formula & case & theory & remark & O 1s binding energy shift in the initial-state approximation, relative to the O mean in the pristine film [eV] & change in the atom's initial-state O 1s binding energy on introducing the defect [eV] \\
\hline
amorphous In-Ga-Zn-O (In:Ga:Zn = 10:1:1) & O atom (bonded to 3 In; 3.32 Å from the defect) at an O vacancy (charge +2; the missing O was bonded to 2 In and 1 Zn; nearest metals Zn at 1.9 Å, In at 2.2 Å, In at 2.3 Å, In at 3.2 Å and In at 3.5 Å) & r²SCAN & not checked against measurements; a learned potential made the glass; without the cell's charged background, about 0.2 eV higher per unit of positive charge; with the core hole its sign may differ & -0.10 & 0.14 \\
Ga-Zn-O in the amorphous phase (Ga:Zn at. ratio 5:1) & O atom (bonded to 3 Ga; 3.59 Å from the defect) at interstitial H (charge +1; as a hydroxyl; nearest metals Ga at 2.3 Å, Ga at 2.8 Å, Ga at 2.9 Å, Zn at 2.9 Å and Ga at 3.1 Å) & r²SCAN & not checked against measurements; a learned potential made the glass; without the cell's charged background, about 0.2 eV higher per unit of positive charge; with the core hole its sign may differ & -0.27 & -0.14 \\